Crystal  System  Method  Density of states within about 0.2 eV of the Fermi energy [states/eV per atom]
Au3Sn2Sb (gold tin antimonide)  (110)-cut slab, thickness: approx. 13 Å, indexing: ordered cell, substitution: In for outermost Sn  HISS  0.297